Computed values

HISS run on monoclinic ZrO2 [P21/c], Pt on Zr's site, net spin 0 μB at charge -2 and 1 μB at charge -3 (remark: one charge is never the lowest (negative U); from an extrapolated curve; such barriers missed their lab check, and real ones can be far lower) finished: Eb (Marcus), electron capture, q = -2 = 0.24 eV